* gaseous Sr(OH), name: hydroxostrontium: ωB97M-V//ωB97X-D3(BJ) strontium 5s content of the orbital containing the added electron in the relaxed negative ion 86 %, proportion of the additional electron's orbital in the relaxed negative ion not described by the free atoms' occupied shells 13 %, root-mean-square orbital radius r_rms of the excess electron (relaxed anion) 3.2 Å
* gallium arsenide (GaAs), vanadium atom occupying a gallium lattice site, spin magnetic moments of 2 and 3 μB in charge states 0 and -1, respectively: HISS (remark: such values missed their lab check) energy released on relaxing charge state 0 from the equilibrium geometry of charge state -1 to its own 0.19 eV, electron–phonon coupling strength (Huang–Rhys factor) in charge state 0, from the geometry of charge state -1 12, effective phonon energy ħΩ in charge state 0, along the 0/-1 configuration coordinate 15 meV, energy released on relaxing charge state -1 from the equilibrium geometry of charge state 0 to its own 0.18 eV, electron–phonon coupling strength (Huang–Rhys factor) in charge state -1, from the geometry of charge state 0 11, effective phonon energy ħΩ in charge state -1, along the 0/-1 configuration coordinate 15 meV
* one additional F atom incorporated in an amorphous Ti37Al27C36 matrix, mean across supercells: DFT-r2SCAN (remark: not checked against measurements; a cell of the glass isn't fully settled; a learned potential made the glass) zero-point correction to the activation energy of permeation (from F2 gas) 0.01 eV
* otherwise H-covered Si(001)-2×1, reaction Si2H6(g) → SiH3* + SiH3* (dissociative adsorption) at neighbouring atoms of two dimers in one row (bare Si and bare Si), 2.36 nm² cell: r2SCAN+rVV10 (remark: this method missed its lab check on barriers) activation energy from the adsorbed state 0.29 eV, apparent barrier referenced to separated reactants -0.09 eV, reverse activation energy 2.65 eV, overall activation energy, largest rise from any state to a later one 0.29 eV
* molybdenum film growth reaction MoCl4(g) + 2 SiH4(g) → Mo(s) + 2 SiCl2(g) + 4 H2(g): optB88-vdW//rev-vdW-DF2 (remark: this method missed its lab check, putting depositions too far uphill) electronic energy of reaction 0.30 eV, Gibbs reaction energy at 200 °C, all gases at 1 bar each -1.63 eV, Gibbs reaction energy at 300 °C, all gases at 1 bar each -1.99 eV, Gibbs reaction energy at 400 °C, all gases at 1 bar each -2.36 eV
* Ir(111)/bcc Ta(110) CSL heterointerface containing Th, A = 0.77 nm² per solute, coincidence lattice of 6:5 surface meshes, azimuthal rotation 19.5°, Ta strained by 0.8% and -1.3%: DFT-r2SCAN (remark: not checked against measurements; an idealized interface, with no sites tried inside the Ta; the conductor would break within itself first) surface segregation energy of the solute at the Ta fracture surface relative to a substitutional site in bulk Ir (negative = favorable) -0.94 eV
* hydroxylated (-111)-oriented monoclinic HfO2 surface with 2.3 × 10¹⁴ terminal and 2.3 × 10¹⁴ bridging OH per cm², band of the bend of OH bonded to Hf (one mode per cell) at the reacting site before the step O-H* + HfCl4 → O-HfCl3* + HCl, simulation cell of 1.3 nm²: r2SCAN+rVV10 portion of the band attributable to the stated motion 78 %
* In-substituted AlN (layered hexagonal, no buckling allowed, 8.33 cation% In in total, packed plane by plane into adjoining basal planes), Al44In4N48 supercell, zero stress: DFT-r2SCAN (remark: not checked against measurements) energy relative to the wurtzite phase 282.8 meV per formula unit
* free-standing (010) slab of polar orthorhombic (Pca21) Hf0.5Zr0.5O2 with 6 cation layers, P ∥ c, alt. Hf/Zr planes, O swapped for NH on both sides, 2 per side per 27 Å²: r2SCAN+rVV10 (remark: not checked against measurements) surface energy per unit area (mean of both faces, relative to the crystal and free NH3 and H2O at 0 K) 3.30 J m-2, total energy referenced to the monoclinic (P21/c) bulk crystal and isolated NH3 and H2O at T = 0 K 950.4 meV per cation, bulk energy of the parent phase with respect to monoclinic P21/c bulk 38.7 meV per cation, energy of reaction of the bare film with NH3 to release H2O, per O replaced by NH (exothermic if negative) 0.910 eV
* rupture of the Si–N linkage upon HF2⁻ attack on SiH(OH)2–NHSiH3 (a molecular model of silicon nitride) in aqueous media, associative pathway, 3 additional explicit waters, etchant concentration 1 mol/L: ωB97M-V/C-PCM//B3LYP-D4 (remark: this method missed its lab check; the change with temperature is unreliable; ωB97M-V's Si-N barriers are far below those from measured etch rates) log10 of the Eyring rate constant per bond (s⁻¹) at 80 °C and 1 M etchant 2.2
* GaCl3 on θ = 0.25 ML O (hcp hollows, 2×2) on Ru(0001), coverage 0.99 per nm², reacted: split into GaCl (on Ru) and 2 × Cl (on Ru), 2 Ga-Cl bonds opened: rev-vdW-DF2 (remark: not checked against measurements; counts from the monomer, though the vapour can be largely dimers; other products may be lower) energy of reactive adsorption from the gas phase, negative for exothermic adsorption -2.56 eV
* indium gallium oxide (amorphous, 1 In per 5 Ga), hydroxyl's H at interstitial H (charge -1; with two electrons trapped on metals): HSE06 on r2SCAN geometries (remark: such values missed their lab check, which had only other elements; a learned potential made the glass; some sites include a lasting rearrangement of the glass; most sites are probably less stable than at charge +1) ²H C_Q magnitude (mean of 8 sites) 0.233 MHz, lowest absolute value of C_Q(²H) across 8 sites 0.153 MHz, magnitude of the ²H NQCC C_Q, highest of 8 sites 0.305 MHz, 1σ variation over 8 sites in the unsigned ²H NMR quadrupolar coupling C_Q 0.050 MHz
* gaseous HfI3⁻, singlet, anion of: hafnium triiodide: PBE0-D3(BJ)//ωB97X-D3(BJ) (remark: a ground state's spin is unsure) singlet-to-triplet electronic energy change 0.00 eV
* polar orthorhombic (space group No. 29) HfO2 co-substituted with Gd (6.25% of cation sites) and Sc (6.25% of cation sites) plus compensating O-site vacancies (3.12% of O sites), σ = 0, single SQS configuration, Hf28Gd2Sc2O62: r2SCAN+rVV10 (remark: not checked against measurements) K_VRH 217 GPa, modulus of rigidity (Hill average) 102 GPa
* gas-phase reaction LaCl2(NiPr2) → LaCl2 + NiPr2: a collision-limit estimate on r2SCAN-D4//PBE0-D3(BJ) (remark: not checked against measurements) log10 of an upper bound on the high-pressure rate constant in s⁻¹ at 200 °C -19.0, log10 of an upper bound on the high-pressure rate constant in s⁻¹ at 300 °C -12.3, log10 of an upper bound on the high-pressure rate constant in s⁻¹ at 400 °C -7.5
* amorphous 4:2:3 indium-gallium-zinc oxide, O atom (bonded to 1 In, 1 Ga and 2 Zn; 3.93 Å from the defect) at an O vacancy (charge +2; the missing O was bonded to 2 In, 1 Ga and 1 Zn; nearest metals Ga at 2.1 Å, In at 2.4 Å, In at 2.5 Å, Zn at 2.7 Å and In at 3.0 Å): DFT-r2SCAN (remark: such values missed their lab check; a learned potential made the glass) C_Q (e²qQ/h) of ¹⁷O 1.34 MHz, EFG tensor asymmetry 0.36